{"compound": "SnCuLa3S7", "space_group": "P63", "system": "at T = 300 K", "method": "DFT-r2SCAN", "lattice thermal conductivity (a) [W/(m K)]": 1.8, "lattice thermal conductivity (b) [W/(m K)]": 1.8, "lattice thermal conductivity (c) [W/(m K)]": 2.0}